With DFT (PBEsol), we obtain for In2LiPt [Fm-3m] (remark: doubtful) a mass per unit volume of 10.41 g/cm3. Calculations on CuGaAsCl [R3m] with PBEsol+D3(BJ) yield a mean Fermi velocity ⟨v_F⟩ of 3.982 10⁵ m/s. Calculations on AgMnO4Sc [Pmc21] with PBE+U yield a largest single-site spin moment (m_max) of 3.320 μB. With DFT (LDA), we obtain for Br2ClCsPb [P4/mmm] (remark: doubtful: it includes the strain energy of another functional's geometry) a formation enthalpy of -1.52 eV per atom.